When tetragonal SrCuBr$_{4}$ (space group I4/mcm, #140) is calculated with SevenNet-0 (machine-learned potential) (remark: without LO-TO splitting), the highest-frequency Γ mode without LO–TO splitting is 190 cm-1. We ran GLLB-SC on triclinic C$_{10}$H$_{4}$N$_{2}$S$_{2}$ (space group P-1, #2) and found that its CBM effective mass is 2.64 m_e.